Simulation summary

When neutral germanium on the nickel site (Ge_Ni) (site 4 of 5) in VNi14Ge (P4/mmm, No. 123) (supercell size: 32 atoms) is calculated with r²SCAN (remark: doubtful), the mean outward relaxation of the nearest neighbours around the defect is 0.025 Å and the maximum host-atom displacement is 0.153 Å.

We ran r²SCAN+D3(BJ) on a neutral ruthenium vacancy (V_Ru) in RuI3 (P-31m, No. 162) (supercell size: 24 atoms) and found that its mean outward relaxation of the nearest neighbours around the defect is 0.081 Å and its maximum host-atom displacement is 0.115 Å.

We ran r²SCAN on a neutral Ga vacancy (site 4 of 7) in Ga7PAs6 (Cm) (42-atom cell) and found that its mean outward relaxation of the nearest neighbours around the defect is -0.216 Å and its maximum host-atom displacement is 0.254 Å.

When a neutral selenium vacancy (V_Se) (site 5 of 6) in Pt5S3Se6Te (P3m1, No. 156) (supercell size: 45 atoms) is calculated with r²SCAN+D3(BJ), the mean outward relaxation of the nearest neighbours around the defect is -0.013 Å and the maximum host-atom displacement is 0.127 Å.

When a neutral Au vacancy in Ag2AuVS4 (I-42m) (32-atom cell) is calculated with r²SCAN, the mean outward relaxation of the nearest neighbours around the defect is -0.037 Å and the maximum host-atom displacement is 0.069 Å.

We ran r²SCAN on a neutral sulfur vacancy (V_S) (site 2 of 4) in In3Ga3S8 (Imm2, No. 44) (supercell size: 28 atoms) and found that its mean outward relaxation of the nearest neighbours around the defect is -0.351 Å and its maximum host-atom displacement is 1.169 Å.

We ran r²SCAN on neutral vanadium on the zinc site in ZnVAlO4 (Imma, No. 74) (supercell size: 28 atoms) and found that its mean outward relaxation of the nearest neighbours around the defect is -0.044 Å and its maximum host-atom displacement is 0.057 Å.

When a neutral oxygen vacancy (V_O) (4-fold site) in Sr2ZrTiO6 (C2/m, No. 12) (supercell size: 30 atoms) is calculated with r²SCAN, the mean outward relaxation of the nearest neighbours around the defect is 0.073 Å and the maximum host-atom displacement is 0.274 Å.

When a neutral gallium vacancy (V_Ga) (site 3 of 6) in Ga6P2AsSb3 (P1, No. 1) (supercell size: 24 atoms) is calculated with r²SCAN, the mean outward relaxation of the nearest neighbours around the defect is -0.188 Å and the maximum host-atom displacement is 0.335 Å.

We ran r²SCAN on neutral germanium on the tin site (Ge_Sn) in SnGe9Si2 (P-4m2, No. 115) (supercell size: 48 atoms) and found that its mean outward relaxation of the nearest neighbours around the defect is -0.127 Å and its maximum host-atom displacement is 0.128 Å.

When neutral tantalum on the arsenic site (Ta_As) (8-fold site) in TaAs2 (C2/m, No. 12) (supercell size: 36 atoms) is calculated with r²SCAN, the mean outward relaxation of the nearest neighbours around the defect is -0.001 Å and the maximum host-atom displacement is 0.184 Å.

When a neutral sulfur vacancy (V_S) (site 1 of 4) in Zn3S2Se (Pm, No. 6) (supercell size: 24 atoms) is calculated with r²SCAN, the mean outward relaxation of the nearest neighbours around the defect is -0.141 Å and the maximum host-atom displacement is 0.706 Å.

When a neutral germanium vacancy (V_Ge) (6-fold site) in Sn3Ge2SiN8 (R3m, No. 160) (supercell size: 56 atoms) is calculated with r²SCAN, the mean outward relaxation of the nearest neighbours around the defect is 0.223 Å and the maximum host-atom displacement is 0.239 Å.

When a neutral Pt-on-Ni antisite (next to 1 Ge and 5 Si) in PtNi5GeSi5 (Pm) (24-atom cell) is calculated with r²SCAN, the mean outward relaxation of the nearest neighbours around the defect is 0.078 Å and the maximum host-atom displacement is 0.099 Å.

We ran PBEsol on neutral aluminum on the phosphorus site (Al_P) (site 2 of 3) in Al7P6As (Imm2, No. 44) (supercell size: 28 atoms) and found that its mean outward relaxation of the nearest neighbours around the defect is 0.174 Å and its maximum host-atom displacement is 0.219 Å.

We ran r²SCAN on neutral strontium on the sodium site (Sr_Na) in NaSrRu2O6 (Pmc2_1, No. 26) (supercell size: 40 atoms) and found that its mean outward relaxation of the nearest neighbours around the defect is 0.025 Å and its maximum host-atom displacement is 0.154 Å.

When neutral rubidium on the gold site (Rb_Au) in RbMgAuTe2 (C2/m, No. 12) (supercell size: 30 atoms) is calculated with r²SCAN, the mean outward relaxation of the nearest neighbours around the defect is 0.740 Å and the maximum host-atom displacement is 0.831 Å.

When a neutral fluorine vacancy (V_F) (2-fold site) in CsCOF3 (P2_1/c, No. 14) (supercell size: 24 atoms) is calculated with HSE06 (remark: doubtful: a label or description may not fit the structure that was computed), the mean outward relaxation of the nearest neighbours around the defect is -0.027 Å.

We ran r²SCAN on a neutral zinc vacancy (V_Zn) in Cd3Zn2S3Te2 (I-4m2, No. 119) (supercell size: 30 atoms) and found that its mean outward relaxation of the nearest neighbours around the defect is -0.062 Å and its maximum host-atom displacement is 0.268 Å.

When a neutral sulfur vacancy (V_S) (next to 6 Sc) in YSc3C2S2 (P3m1, No. 156) (supercell size: 32 atoms) is calculated with r²SCAN, the mean outward relaxation of the nearest neighbours around the defect is 0.050 Å and the maximum host-atom displacement is 0.050 Å.

When a neutral Mo vacancy in Mo3Se3I (R-3) (28-atom cell) is calculated with r²SCAN, the mean outward relaxation of the nearest neighbours around the defect is -0.037 Å and the maximum host-atom displacement is 0.247 Å.

When a neutral zirconium vacancy (V_Zr) (site 5 of 5) in Zr4CN3 (P-1, No. 2) (supercell size: 32 atoms) is calculated with r²SCAN, the mean outward relaxation of the nearest neighbours around the defect is 0.115 Å and the maximum host-atom displacement is 0.139 Å.

We ran r²SCAN on neutral vanadium on the silver site in KAg2FeV2O8 (P-3, No. 147) (supercell size: 42 atoms) (remark: not the ground state) and found that its mean outward relaxation of the nearest neighbours around the defect is -0.388 Å and its maximum host-atom displacement is 0.428 Å.

When a neutral gallium vacancy (V_Ga) (site 1 of 3) in In3Ga3Al2Sb8 (Cm, No. 8) (supercell size: 48 atoms) is calculated with r²SCAN, the mean outward relaxation of the nearest neighbours around the defect is -0.501 Å and the maximum host-atom displacement is 2.113 Å.